ωB97M-V with measured sublimation enthalpies and rev-vdW-DF2's formation energy of the solid gives the reaction Cu(hfac)(vtms)(g) + 2 Al(CH3)3(g) + 2 H2(g) → CuAl(s) + Al(hfac)(CH3)2(g) + vtms(g) + 4 CH4(g) (hfac: hexafluoroacetylacetonate, vtms: vinyltrimethylsilane, SiC5H12) (remark: this method missed its lab check) a reaction enthalpy ΔH at T = 298 K of -4.75 eV. ωB97M(2) with measured sublimation enthalpies and rev-vdW-DF2's formation energy of the solid predicts that the reaction 5 TiF4(g) + 112/9 SiCl4(g) + 16 H2(g) → Ti5Si3(s) + 80/9 SiCl2F2(g) + 5/9 SiF4(g) + 32 HCl(g) (remark: the same calculation in ωB97M-V missed its lab check) has a reaction enthalpy ΔH at T = 298 K of 17.37 eV. ωB97M(2) with measured sublimation enthalpies predicts that the reaction Ru(acac)3(g) + 15/2 O2(g) → Ru(s) + 6 CO2(g) + 9 CO(g) + 21/2 H2(g) (acac: acetylacetonate) (remark: the same calculation in ωB97M-V missed its lab check) has a reaction enthalpy ΔH at T = 298 K of -22.87 eV. CCSD(T) with measured sublimation enthalpies predicts that the reaction Pt(acac)2(g) + 3/2 SiH(CH3)3(g) → Pt(s) + 3/2 SiH3OC(CH3)(CHC(CH3)(O))(g) + 1/2 CH3C(CH2)OH(g) + 5/2 C2H4(g) + 1/2 HCHO(g) (acac: acetylacetonate) has a reaction enthalpy ΔH at T = 298 K of 2.54 eV. ωB97M-V with measured sublimation enthalpies gives the reaction Rh(acac)(CO)2(g) + 19/6 O3(g) → Rh(s) + 3 CO2(g) + 4 CO(g) + 7/2 H2O(g) (acac: acetylacetonate) (remark: this method missed its lab check) a reaction enthalpy ΔH at T = 298 K of -24.73 eV. ωB97M-V with measured sublimation enthalpies and rev-vdW-DF2's formation energy of the solid gives the reaction Ni(iPr-dad)2(g) + Si2H6(g) → NiSi2(s) + 2 iPr-dad(g) + 3 H2(g) (iPr-dad: 1,4-diisopropyl-1,4-diazabutadiene) (remark: this method missed its lab check) a reaction enthalpy ΔH at T = 298 K of -1.41 eV. ωB97M-V with measured sublimation enthalpies gives the reaction 3 Zn(C2H5)2(g) + MoOCl3(g) → Mo(s) + 3 Zn(C2H5)Cl(g) + 5/2 C2H4(g) + CO(g) + 5/2 H2(g) (remark: this method missed its lab check) a reaction enthalpy ΔH at T = 298 K of -0.57 eV. ωB97M-V with measured sublimation enthalpies and rev-vdW-DF2's formation energy of the solid gives the reaction 1/2 [Cu(iPr-amd)]2(g) + 3 Al(C2H5)3(g) → CuAl2(s) + Al(iPr-amd)(C2H5)2(g) + 7/2 C2H4(g) + 7/2 C2H6(g) (iPr-amd: N,N'-diisopropylacetamidinate) (remark: this method missed its lab check) a reaction enthalpy ΔH at T = 298 K of -1.94 eV. CCSD(T) with measured sublimation enthalpies predicts that the reaction W(CO)6(g) + chd(g) → W(s) + C6H6(g) + 1/2 CHCCHCHCCH(g) + 3 CO2(g) (chd: 1,3-cyclohexadiene) has a reaction enthalpy ΔH at T = 298 K of 0.12 eV. ωB97M-V with measured sublimation enthalpies and rev-vdW-DF2's formation energy of the solid predicts that the reaction ScCl3(g) + 7/2 Si2Cl6(g) → ScSi(s) + 6 SiCl4(g) (remark: this method missed its lab check) has a reaction enthalpy ΔH at T = 298 K of -0.67 eV. ωB97M(2) with measured sublimation enthalpies and rev-vdW-DF2's formation energy of the solid gives the overall reaction MoBr4 (g) + 3SiH3Cl (g) → MoSi2 (s) + SiBr4 (g) + 3H2 (g) + 3HCl (g) (remark: the same calculation in ωB97M-V missed its lab check) a reaction enthalpy ΔH at T = 298 K of -2.41 eV. ωB97M(2) with measured sublimation enthalpies predicts that the reaction Ni(iPr-dad)2(g) + 12 HCOOH(g) → Ni(s) + 4 HCN(g) + 24 CO(g) + 26 H2(g) (iPr-dad: 1,4-diisopropyl-1,4-diazabutadiene) (remark: the same calculation in ωB97M-V missed its lab check) has a reaction enthalpy ΔH at T = 298 K of 25.72 eV.